Crystal & System & Method & Remark & Result \\
\hline
substrate-free HfO₂ film with a thickness of 6 cation layers, cut parallel to the (011) plane of the polar Pca21 crystal & polar c axis, 37 Å² surface cell with 3 H₂O adsorbed per face and 1 H⁺ moved from the P+ face to the P− face & r²SCAN+rVV10 & not checked against measurements & polar displacement at the film center normalized to the bulk value (along the bulk polar direction) 106 %; absolute in-plane polar displacement of the cations with respect to the anions at mid-film 0.204 Å; mid-slab polar offset of cations from anions in the direction of the positive surface 0.226 Å \\
substrate-free Hf₀.₅Zr₀.₅O₂ film with a thickness of 5 cation layers, cut parallel to the (111) plane of the polar Pca21 crystal & spontaneous polarization along c, Hf/Zr/Hf/Zr plane sequence, top and bottom surfaces each with 6 H₂O added per 45 Å² & r²SCAN+rVV10 & not checked against measurements & polar displacement at the film center normalized to the bulk value (along the bulk polar direction) 76 %; absolute in-plane polar displacement of the cations with respect to the anions at mid-film 0.222 Å; mid-slab polar offset of cations from anions in the direction of the positive surface 0.062 Å \\
substrate-free ZrO₂ film with a thickness of 6 cation layers, cut parallel to the (100) plane of the polar Pca21 crystal & top and bottom surfaces each with 1 adsorbed NH₃ per 26 Å² cell, polar direction c & r²SCAN+rVV10 & not checked against measurements & polar displacement at the film center normalized to the bulk value (along the bulk polar direction) 94 %; absolute in-plane polar displacement of the cations with respect to the anions at mid-film 0.272 Å; absolute out-of-plane polar displacement of the cations with respect to the anions at mid-film 0.000 Å \\